Simulation summary

β-Si<sub>3</sub>N<sub>4</sub>(10-10) (bare, then 2 N exchanged for 3 O, 3.0/nm²), recoil ejection of SiO from the surface, collective outward surface-normal recoil of 20.83 eV on SiO with its co-shared ligands, 1 Si-N, 2 Si-O and 1 O-Si substrate bonds, Si 1.04 Å below the highest atom, 1.32 nm² cell, 0 K, one trajectory
functional: r2SCAN molecular dynamics
normal kinetic energy of SiO at 83.52 fs: 1.07 eV
normal kinetic energy of SiO at 108.26 fs: 0.70 eV

gas-phase protolysis TiCpCl3 + HCOOH → Ti(HCOO)Cl3 + CpH
functional: ωB97X-D3(BJ)
ΔS<sub>rxn</sub> at 298 K and 1 bar: 2.2 J/(mol K)
zero-point vibrational energy contribution to the heat of reaction: -6.3 kJ mol⁻¹

monoclinic GaInO<sub>4</sub>Zn (No. 10), substitutional Re on the Ga site, Ga and Zn ordered in rows, charge +2, spin 1, about Cs symmetry, nucleus: O with 1 Re at 1.96 Å and 3 In at 2.25 to 2.31 Å, 1.96 Å from the atom with the most spin
functional: DFT-HSE06
smallest-magnitude principal value of the ¹⁷O hyperfine tensor: -6.51 MHz
oxygen-17 hyperfine interaction tensor eigenvalue with the middle absolute value: 7.38 MHz
largest-magnitude principal value of the ¹⁷O hyperfine tensor: -7.85 MHz
core contribution to the ¹⁷O Fermi contact term: 5.85 MHz

gaseous Sn(SiCl3)Cl3, name: trichloro(trichlorosilyl)tin
functional: binary-encounter-Bethe (BEB) theory on G0W0 levels//ωB97X-D3(BJ)
remark: not checked against measurements
total electron-impact ionization cross section at 12 eV: 0.145 Å²
total electron-impact ionization cross section at 15 eV: 3.09 Å²
total electron-impact ionization cross section at 20 eV: 9.63 Å²
total electron-impact ionization cross section at 30 eV: 18.3 Å²
total electron-impact ionization cross section at 50 eV: 24.8 Å²
total electron-impact ionization cross section at 70 eV: 25.7 Å²

sphalerite TeZn, substitutional Sc on the Zn site
functional: DFT-HSE06
nearest-neighbour Sc–Te distance, charge state 0: 2.78 Å
Δr(Sc) from the lattice site, q = 0: 0.02 Å

hydroxylated monoclinic (-111) HfO<sub>2</sub> with surface densities of 2.3 × 10¹⁴ cm⁻² terminal OH, 2.3 × 10¹⁴ cm⁻² bridging OH and 2.3 × 10¹⁴ cm⁻² H<sub>2</sub>O, surface Hf atom (bonded to 6 O, and to N of the adsorbate; 1.9 Å below the adsorbate-free surface's top heavy atom) beside the adsorbed product of the step O-H* + SiH2(NEt2)2 → O-SiH2(NEt2)* + HNEt2, coverage 0.76 × 10¹⁴ cm⁻²
functional: r2SCAN ΔSCF on r2SCAN+rVV10 geometries
remark: its lab check passed, but had no case like this; the product may have lower forms; less sure for a transition metal in a compound
binding energy offset of the hafnium 4f7/2 photoemission peak from the substrate's own peak: 0.35 eV
Hf 4f7/2 CLS in the initial-state approximation, relative to the substrate peak: 0.33 eV
core-hole screening contribution to the Hf 4f7/2 BE shift relative to the substrate signal: 0.02 eV

α-quartz SiO2 (P3221), Al on Si's site next to Sn on Si's site, net spin 2 μB at charge +1 and 1 μB at charge 0, in a metastable form at charge 0
functional: DD-r2SCAN
donor level (+1/0) above E<sub>v</sub>: 1.88 eV
donor level (+1/0) below E<sub>c</sub>: 8.70 eV

Mo at the Σ9 (221)[1-10] symmetric tilt grain boundary in fcc Ir, 1.13 solute atoms per nm²
functional: DFT-PBEsol
remark: the same calculation in r2SCAN missed its lab check
lowest segregation energy E<sub>seg</sub>,min with respect to the most stable solute site in bulk Ir (negative if bound): -0.19 eV

Si-N bond cleavage in SiF<sub>3</sub>-N(SiH<sub>3</sub>)<sub>2</sub> (silicon nitride cluster model) by CH3COOH in water, 3 added explicit waters, c(etchant) = 1 mol/L, along the associative path
functional: ωB97M-V/C-PCM//B3LYP-D4
remark: this method missed its lab check; another of the molecules may react from a side branch more easily; ωB97M-V's Si-N barriers are far below those from measured etch rates
ΔG‡ at 25 °C (maximum rise in G from the reactants or any prior minimum): 55.7 kJ mol⁻¹
log10 of the Eyring rate constant per bond (s⁻¹) at 25 °C and 1 M etchant: 3.0

Ge-I, Al at a substitutional site neighboring In at a substitutional site, net magnetization 0 μB (q = 0), 1 μB (q = -1)
functional: HISS
remark: the pair isn't bound at some charges; such values missed their lab check
vertical emission energy for radiative electron capture at charge state 0: 0.61 eV
vertical defect-to-conduction-band transition energy, initial charge -1: 1.00 eV
vertical emission energy for recombination of a valence band hole with the defect in charge state -1: 0.06 eV
E<sub>abs</sub> for hole photoemission to the valence band from q = 0 (vertical): 0.45 eV

H-covered AlN(000-1) surface, neutral Y atom on Al's site, 3/4-monolayer H on the top-layer atoms, 1.00 nm² in-plane cell
functional: r2SCAN+rVV10
remark: its k-points omit Γ, so the gap may be too wide
highest occupied level of the slab with Y in the second atomic layer, relative to vacuum: -4.06 eV
bottom of the unoccupied states of the slab with Y in the second atomic layer, relative to the vacuum level: -0.70 eV

non-crystalline In–Ga–Zn oxide with [In]:[Ga]:[Zn] = 1:3:2, O atom (bonded to 1 In and 2 Ga; 3.76 Å from the defect) at an O vacancy (charge 0; the missing O was bonded to 2 Ga and 1 Zn; nearest metals Ga at 1.5 Å, Ga at 1.6 Å, Zn at 1.9 Å, Ga at 3.5 Å and Zn at 3.5 Å)
functional: DFT-r2SCAN
remark: such values missed their lab check; a learned potential made the glass
oxygen-17 quadrupolar coupling C_Q: 5.03 MHz
asymmetry parameter η of the electric field gradient tensor: 0.77

cubic AlRu (No. 221), Be diffusing by the vacancy mechanism, on the Al sublattice, in a pair with one Al vacancy
functional: optB86b-vdW on r2SCAN geometries
remark: not checked against measurements; the vacancy wasn't relaxed in its final electronic state; in the lowest pair an atom of Ru has filled the Al vacancy and left its own site empty
impurity–vacancy binding energy (positive if attractive): 0.06 eV

wurtzite AlN, substitutional Ir on the Al site, charge -1, spin 3/2, about C3v symmetry, nucleus: Al with 4 N at 1.89 Å, 5.12 Å from the atom with the most spin
functional: DD-PBE0 on HSE06 geometries
quadrupole coupling constant C<sub>Q</sub>(²⁷Al): 0.81 MHz
atomic spin population (Voronoi partitioning): 0.004 electrons

gas-phase ligand exchange between MoO(CH<sub>3</sub>)<sub>3</sub>Cl and Al(CH<sub>3</sub>)<sub>3</sub> to form MoO(CH<sub>3</sub>)<sub>4</sub> and Al(CH<sub>3</sub>)<sub>2</sub>Cl
functional: transition-state theory with Eckart tunneling on ωB97M-V//ωB97X-D3(BJ)
remark: not checked against measurements; a lower saddle may exist; overstated, as the saddle lies below the reactants
log10 of the per-collision reaction probability at 100 °C in the high-pressure limit: -3.3
log10 of the per-collision reaction probability at 200 °C in the high-pressure limit: -3.9
log10 of the per-collision reaction probability at 300 °C in the high-pressure limit: -4.2
log10 of the per-collision reaction probability at 400 °C in the high-pressure limit: -4.5

excess Ta atom in non-crystalline SiO<sub>2</sub>, q = +1, E<sub>F</sub> = E<sub>g</sub>/2 above the VBM, average of the lowest-energy sites of all cells
functional: HSE06 on r2SCAN geometries
remark: not checked against measurements; a learned potential made the glass
solution energy relative to a free Ta atom: -4.38 eV

gas-phase dissociation Mn(OH)(hfac) → Mn(hfac) + OH, hfac: hexafluoroacetylacetonato
functional: B2GP-PLYP-D3(BJ)//ωB97X-D3(BJ)
remark: not checked against measurements
dissociation energy at 0 K: 4.30 eV

monoclinic Al<sub>7</sub>BN<sub>8</sub> (No. 8), Pd interstitial defect, ordered alloy, under the most favorable growth conditions for the defect, Δμ_Pd = -0.13 eV relative to the elemental phase
functional: r2SCAN with HSE06 band edges
remark: a lower state may be missing; the host itself is unstable; the chemical potentials are unsure; an unsure finite-size correction; not checked against measurements
charge-state +4 formation energy (E<sub>F</sub> at the VB maximum): 0.26 eV
charge-state +3 formation energy (E<sub>F</sub> at the VB maximum): 0.86 eV

gaseous GeHF3, name: trifluorogermane
functional: binary-encounter-Bethe (BEB) theory on G0W0 levels//ωB97X-D3(BJ)
remark: not checked against measurements
position of the maximum in the electron ionisation cross-section: 108 eV

fluorinated rutile SnO2(110), with 4.7 terminal F and 4.7 bridging F per nm², O atom (in Cl2MoO2; bonded to Mo, and to Sn of the surface) of reacted MoO2Cl2 (turned into Cl2FMoO2 (with F from the slab, on F and Sn)), coverage 0.78 per nm²
functional: r2SCAN+rVV10
remark: other products may be lower
d(O–Mo): 1.86 Å
O–Sn(surf) bond length: 1.95 Å
height above the topmost non-hydrogen atom of the adsorbate-free surface: 0.1 Å

β-Ga<sub>2</sub>O<sub>3</sub> (No. 12), Si interstitial defect, net charge +4 per defect, number density 1 x 10^20/cm^3, scattering by free charge carriers excluded
functional: PBEsol (partly with r2SCAN force constants) + T-matrix and Boltzmann transport
remark: the same calculation in r2SCAN missed its lab check on dopants that give free carriers; the defect's scattering is probably a little low; the longest shear waves are probably too slow; rough, as a distortion around the defect is nearly unstable
average phonon-defect scattering rate at 1 THz: 460 ns⁻¹

hydroxylated m-ZrO<sub>2</sub>(-111) at a bridging OH coverage of 4.5 nm⁻², C atom (bonded to H, 2 C and Pt, and to Zr of the surface) of intact adsorbed Pt(MeCp)Me3, coverage 0.75 × 10¹⁴ cm⁻²
functional: r2SCAN ΔSCF on r2SCAN+rVV10 geometries
remark: its lab check passed, but had no case like this
BE(C 1s) relative to E<sub>vac</sub> of the surface prior to adsorption (single-line experimental calibration): 289.19 eV

clean InP(110), reaction Sb(CH3)3(g) → Sb(CH3)2* + CH3* (dissociative adsorption; Sb(CH3)2 goes to the P atom and CH3 to the In atom) at two top atoms that face each other across a trough (bare In and bare P), 1.47 nm² cell
functional: rev-vdW-DF2//r2SCAN+rVV10
remark: r2SCAN+rVV10 missed its lab check on barriers
reaction barrier with respect to the adsorbed initial state: 1.06 eV
TS energy relative to isolated reactants: 0.07 eV
energy barrier in the reverse direction: 0.68 eV

cleavage of the W–O bond by aqueous F⁻ in the WO<sub>2</sub>(OH)-OWO<sub>2</sub>OH cluster model of WO<sub>3</sub>, plus 2 explicit H2O, etchant conc. 1 M, route beginning with attachment of the incoming group to the metal
functional: ωB97M-V/SMD//B3LYP-D4
remark: this method missed its lab check; the change with temperature is unreliable; the metal has fewer neighbors than in many solids, so may react far more easily than its film; the metal may hold too few waters; ωB97M-V's barriers on metals are below measured ones; forms with a further bridge, which can be much lower, were left out
ΔG‡ at 80 °C (maximum rise in G from the reactants or any prior minimum): 38.4 kJ mol⁻¹
log10 of the Eyring rate constant per bond (s⁻¹) at 80 °C and 1 M etchant: 7.2

the reaction Ni(iPr-amd)2* → Ni(CH3CH(CH3)NC(CH3)NC(CH3)CH3)(iPr-amd)* + H* on Al/Ni-terminated NiAl(110) precovered with 1.8 CH3CH(CH2)CH3 per nm², 1.64 nm² cell, iPr-amd: N,N'-diisopropylacetamidinate
functional: rev-vdW-DF2
remark: this method missed its lab check on clean surfaces' barriers; the clean surface was searched harder than the layer; it binds differently on the clean surface
coverage-induced shift of the transition-state energy from its clean-surface value, both relative to the gas phase: 0.38 eV

Al2O3 on Al0.25Ga0.75N(0001), O atom (bonded to 3 Al at 1.74 to 1.90 Å; 2.2 Å from the defect's centre; 3.0 Å into the amorphous Al2O3 from the interface at the Ga face (0001) of Al0.25Ga0.75N) at an O vacancy (charge 0; 3.6 Å into the amorphous Al2O3 from the interface at the Ga face (0001) of Al0.25Ga0.75N) in a stack
functional: DFT-HSE06
remark: one small model of the interface; the glass has partly ordered
O IAO charge (ground state): -0.91 e

pristine (0001) facet of α-phase Al<sub>2</sub>O<sub>3</sub>, Cl atom (in Cl3Si; bonded to Si) of the adsorbed product of the step SiCl3* → SiCl2* + Cl* (earlier: Si2Cl6 dissociates at its bond to SiCl3; SiCl3 = trichlorosilyl), coverage 0.73 × 10¹⁴ cm⁻²
functional: HSE06 ΔSCF on r2SCAN+rVV10 geometries
remark: not checked against measurements; the product may have lower forms
Cl 2p3/2 BE shift (reference: Cl attached to Si in Si<sub>2</sub>Cl<sub>6</sub> vapor): -2.40 eV

gallium-doped ZrO<sub>2</sub>, antipolar orthorhombic phase (Pbca), 6.25% of cation sites doped, 1.56% of oxygen sites vacant as compensation, epitaxially strained to the (001) plane of the polar phase at -3% biaxial strain, in its own lowest-energy orientation, single Zr<sub>30</sub>Ga<sub>2</sub>O<sub>63</sub> SQS
functional: r2SCAN+rVV10
Bader charge of Ga (average): 2.00 e
Bader charge of Zr (average): 2.68 e
Bader charge of O (average): -1.34 e

Hf adatom on Ti(0001)
functional: RPBE
remark: the same calculation in r2SCAN+rVV10 missed its lab check on metal adatoms
ΔE<sub>ads</sub> from the free atom (negative = exothermic): -4.860 eV

the reaction Co(tmeda)Cl2* → CoCl2* + tmeda* on Co/Si-terminated CoSi(100) precovered with 6.4 Cl per nm², 1.56 nm² cell, tmeda: tetramethylethylenediamine
functional: harmonic transition-state theory on r2SCAN+rVV10//rev-vdW-DF2
remark: the same calculation in rev-vdW-DF2 missed its lab check on clean surfaces' barriers; the energy of spin polarization is rev-vdW-DF2's; the barrier may be far too high, as the path may not begin at the reactant's lowest pose; only an estimate, as no saddle converged; the slab's lower magnetic state isn't used; may be too fast, as any rise to the separated fragments isn't counted; may be off by tenths of an eV, from the treatment of spin
log10 of the rate constant of the forward reaction in s⁻¹ at 200 °C: 3.4
log10 of the rate constant of the forward reaction in s⁻¹ at 300 °C: 5.2
log10 of the rate constant of the forward reaction in s⁻¹ at 400 °C: 6.4

bare bixbyite-type In<sub>2</sub>O<sub>3</sub>(111), ligand transfer O* + NbF5 → O-NbF4* + F*, which hands F to a top In atom (originally bonded to 5 O), 1.78 nm² slab cell
functional: r2SCAN+rVV10
remark: a halogen has also taken the site of a surface O; includes a rearrangement of the surface
zero-point energy correction to the reaction energy, from separated reactants to product: 0.02 eV

otherwise clean Si(001)-2×1, strained by −1.5% in its plane, reaction SiH2Cl* → SiH2* + Cl* (decomposition of an adsorbed fragment; the group's Cl moves to a surface Si atom that is three or more bonds from its site, and its Si atom bonds to a surface Si atom that is two bonds from its site) at the two atoms of one dimer (Si-SiH2Cl and Si-Cl), 2.29 nm² cell
functional: HSE06-D3(BJ)//r2SCAN+rVV10
remark: not checked against measurements; a state with two lone dangling bonds may have a lower, spin-polarized form; the reference surface relaxed to a lower form
reaction energy (ΔE<sub>rxn</sub>): -0.47 eV